DFT results

AgScO2 (space group R-3m), on the lattice of AgInO2 / PBE (remark: without LO-TO splitting) / highest optical phonon frequency at Γ: 543 cm⁻¹
ordered Ge<sub>0.375</sub>Si<sub>0.625</sub> (space group Cmm2, no. 35), uniaxial strain ∥ [010]: -0.8% / MACE-MPA-0 (machine-learned potential) (remark: without LO-TO splitting) / highest optical phonon frequency at Γ: 408 cm⁻¹